Computed values

r2SCAN+D3(BJ)-ATM run on Ta5Rh (P4/mmm), (110) surface, 9.2 Å film finished: surface energy = 2.89 J/m²
SOGGA run on NbV4Pt5(101) (P4/mmm, no. 123), 10.7 Å slab (remark: doubtful: it includes the strain energy of another functional's geometry) finished: surface energy = 3.09 J/m²
PBEsol+SOC run on ZrMnGe (Pnma), (010) surface, 3.7 Å film finished: surface energy = 2.18 J/m²
SCAN+rVV10 run on RbCaF3 (rubidium calcium fluoride) (P4/mbm, no. 127), (100) slab, 12.5 Å slab (remark: doubtful: it includes the strain energy of another functional's geometry) finished: surface energy = 0.66 J/m²